Computed values

formula & symmetry & functional & calculated band gap with spin-orbit coupling [eV] \\
\hline
MgIn$_{2}$P$_{4}$S$_{12}$ & P2, #3 & HSE06 hybrid DFT & 2.79 \\
Ta$_{7}$RhGd$_{8}$O$_{32}$ & P1, #1 & HSE06 hybrid DFT & 1.68 \\